Calculated properties

According to LDA, intermetallic PtAg [R-3m] has a calculated band gap Eg of 0.00 eV. According to PBEsol, MgNb2O6 [P-31m] (remark: doubtful) has a hole effective mass (harmonic mean over directions) of 1.393 m₀. At the LDA level, TiSHCl [R3m] (-1.6% biaxial strain parallel to (0001)) shows a V/N of 13.4 A^3/atom. At the mBEEF level, intermetallic Y3TaCo8 [R3m] shows a DOS near EF (about ±0.4 eV) of 0.617 states/eV per atom, a spin polarisation of the electronic states near the Fermi level of -13.47 % and a largest local magnetic moment (spin contribution) of 1.168 μ_B. At the r2SCAN level, the niobium ruthenium iridium oxide Nb2RuIrO8 [Imm2] (+0.5% biaxial strain parallel to (001)) shows a V/N of 11.4 A^3/atom. According to LDA, ordered Zr0.25Ti0.75Se2 [R-3m] has a DOS near EF (about ±0.4 eV) of 0.316 states/eV per atom. According to LDA, intermetallic TiPdPb [F-43m] has a V/N of 19.5 A^3/atom. According to r2SCAN+rVV10, Ag2HfBr5I [I4mm] has a median optical transition energy of 6.837 eV.